{"compound": "Ti2FeIr2PdTl2", "space_group": "P-4m2", "method": "PBEsol+DMFT", "calculated band gap [eV]": 0.00}
{"compound": "Pb6SSeTe4", "space_group": "Cm", "method": "GGA-PBEsol", "energy of formation [eV per atom]": -0.42}
{"compound": "La3YLu2O9", "space_group": "P3m1", "system": "+0.5% uniaxial strain along [0001]", "method": "GGA-PBEsol", "calculated smallest direct gap [eV]": 3.817}
{"compound": "PbS4TeZn4", "space_group": "#44", "method": "r²SCAN", "energy of formation [eV per atom]": -0.73}